Calculated properties

Task: estimate the r2SCAN+rVV10 result for CaAlC3 in P6/mmm.
Answer: calculated energy band gap 0.00 eV

Task: estimate the r2SCAN+rVV10 result for Al<sub>4</sub>Cu<sub>2</sub>Te<sub>7</sub> in C2.
Answer: calculated energy band gap 1.61 eV

Q: What does r2SCAN give for Rh<sub>4</sub>NbHfB<sub>4</sub> in P1?
A: The E<sub>f</sub> is -0.71 eV/atom.

Q: What does r2SCAN give for LiLa2HO3 in Immm?
A: The magnetic moment is 0.00 μB per atom.

Q: What does r2SCAN give for LiMgTaO4 in Cmcm?
A: The magnetic moment is 0.00 μB per atom.

Task: estimate the r2SCAN+U result for bismuth cobaltite in Pbcm.
Answer: magnetic moment 0.00 μB per atom

Task: estimate the PBE result for La2Pd9Zn2Al6 in R-3m.
Answer: magnetic moment 0.00 μB per atom

Q: What does r2SCAN give for GdBa<sub>2</sub>KS<sub>4</sub> in I-42m?
A: The magnetic moment is 0.88 μB per atom.

Q: What does r2SCAN with spin-orbit coupling in second variation give for CsRuBr6 in R-3m?
A: The orbital contribution μ<sub>L</sub> to the moment of the most magnetic atom in r²SCAN is 0.083 μB.

Task: estimate the HSE06+D3 result for Fe(OH)Cl<sub>2</sub>·H<sub>2</sub>O in P1.
Answer: calculated E<sub>g</sub> (direct) 3.22 eV and ρ 2.51 g cm⁻³

Q: What does r2SCAN give for GaCo<sub>3</sub> in Pm-3m (remark: the magnetic order is undecided)?
A: The magnetic moment is 1.25 μB per atom.

Task: estimate the r2SCAN result for Ti3N4 in Pm-3m.
Answer: E<sub>f</sub> -1.42 eV/atom